Boltzmann equation in the hybrid HSE06 predicts that Ca2FeNbO6 (P21/c) (remark: without scattering by spins) has a κ_L anisotropy (max/min) at 300 K from the HSE06 phonon BTE of 1.13, a lowest directional lattice thermal conductivity at 300 K from the Boltzmann transport equation with HSE06 of 4.28 W m⁻¹ K⁻¹ and a HSE06 lattice thermal conductivity κ_lat at 300 K, averaged over x, y and z of 4.61 W m⁻¹ K⁻¹.
BSE on r2SCAN gives tetragonal AgHg2GaS4 (I-42m) a S K-edge linear dichroism of 0.04 Mb and a BSE core-exciton binding energy of the first S K-edge peak of -1.7 eV.
hybrid DFT (HSE06) gives tetragonal SiSe2 (I-42d) a computed direct band gap of 3.51 eV.
hybrid DFT (HSE06) gives pyrite-type GeO2 a computed direct band gap of 3.15 eV. Experiment gives GeO2 (rutile, P42/mnm) an optical gap of 5.35 eV (direct-allowed transition).
DFT (r2SCAN) predicts that orthorhombic TaPtSi (Pnma) has a magnetization M of 0.00 μB per atom.
DFT (r2SCAN) gives AgCuZnSiTe4 (I-4) a high-frequency dielectric constant ε_∞ (r2SCAN) of 10.01.
hybrid DFT (HSE06) predicts that cubic Na2WO4 has a highest principal lattice thermal conductivity at 300 K from the Peierls–Boltzmann equation with the HSE06 hybrid functional of 1.74 W m⁻¹ K⁻¹.
r2SCAN+rVV10 gives orthorhombic Hg2ZnSe3 (Imm2) (temperature: 300) a τ_4ph⁻¹/τ_tot⁻¹ for heat-carrying modes (r2SCAN-BTE, T = 300 K) of 45.6 % and a κ-weighted median phonon MFP (r2SCAN, BTE, 300 K) of 6.6 nm.
r2SCAN+U gives tetragonal Mg2VO3 (I4/mmm) a computed direct band gap of 2.94 eV.
DFT (r2SCAN) gives rhombohedral CsPt2Se3 (R-3m) a volumetric mass density of 7.28 g/cm3, an E_hull (compound itself excluded from the hull) of -41 meV atom⁻¹ and a cohesion energy of 4.06 eV/atom.
DFT (r2SCAN) predicts that BiZrO4 (P-1) has a volumetric mass density of 7.59 g/cm3, an E_hull (compound itself excluded from the hull) of 43 meV atom⁻¹ and a cohesion energy of 5.58 eV/atom.
r2SCAN+rVV10 predicts that the (001) surface of Lu3Se2S2 (C2/m) has a surface energy per unit area of 0.72 J m-2.